r2SCAN+rVV10 gives tetragonal MnGa (001) grown on perovskite CaSnO3 (010) (remark: this method failed a lab check: work of separation) a separation work of 2.51 J m⁻².
r2SCAN+rVV10 with HSE06 band edges gives the orthorhombic Sr2Ta2O7 (010)/tetragonal SrTiN2 (001) heterojunction a barrier height for holes going from Sr2Ta2O7 to SrTiN2 of -3.86 eV and a barrier height for electrons going from SrTiN2 to Sr2Ta2O7 of -1.42 eV.
r2SCAN+rVV10 predicts that Fm-3m NaCl(110) on P212121 KAs(001) has a separation work of 0.249 J m⁻², a shortest distance across the interface of 3.00 Å and an interface dipole potential of 0.442 eV.
r2SCAN+rVV10 gives Ag (111) in contact with In2O3 (11−20) (corundum structure) a film–substrate separation of 1.99 Å.
r2SCAN+rVV10 gives Cd(0001) on Hf-ended SrHfO3(101) (orthorhombic perovskite structure) (remark: this method failed a lab check: a work of adhesion's change between two substrates) an ideal work of separation (W_sep) of 0.700 J m⁻², a work of adhesion (capped at twice the metal surface energy) of 0.702 J m⁻² and a Young–Dupré contact angle of 58.1 °.
r2SCAN+rVV10 with HSE06 band edges gives Fm-3m Pt(111) on P4/nmm Ba2OTe(001), fit 2 (remark: this method failed a lab check: a barrier's change between two metals on one substrate) an n-type SBH of 0.609 eV and a p-type SBH of 1.81 eV.
r2SCAN with HSE06 band edges gives W on ZnSe(110) (remark: this method failed a lab check: a barrier's change between two contacts on one III–V crystal; this method failed a lab check: a barrier's change between two nitrides or other such compounds on Si or Ge) an n-type SBH of 0.646 eV and a p-type SBH of 1.64 eV.
r2SCAN+rVV10 gives fcc Ag (100) grown on tetragonal Ti5Si4 (001) a separation work of 2.47 J m⁻², a shortest distance across the interface of 2.52 Å and a ΔΦ (Ag relative to Ti5Si4) of 0.638 eV.